DFT results

perovskite BaZrO₃ with 2 substitutional Ga_Zr and 1 V_O in 8 formula units, lowest-energy configuration found, zero stress, Amm2, pseudocubic axes a ≤ b ≤ c, single domain at 0 K, clamped strain
functional: DFT-LDA
remark: not checked against measurements
permittivity between fields of ±1 MV/cm (along c): 45.3
polarization induced by 1 MV/cm (along c): 3.93 μC/cm²
energy density stored at 1 MV/cm (along c): 1.96 J/cm³

cubic O₃Y₂, Al on the Y site next to Zr on the Y site, charge 0, spin 1/2, on the Y site with 6 O at a mean 2.28 Å and the Y site with 6 O at a mean 2.28 Å, about C1 symmetry, nucleus: Y with 6 O at 2.24 to 2.39 Å, 3.84 Å from the atom with the most spin
functional: PBEsol on HSE06 geometries
remark: hardly checked against measurements for such a metal; the orbital term is left out, and may be large; the isotropic part lacks core polarization
isotropic ⁸⁹Y hyperfine coupling a: -19.6 MHz
axial ⁸⁹Y hyperfine coupling b (A∥ = a + 2b): -2.01 MHz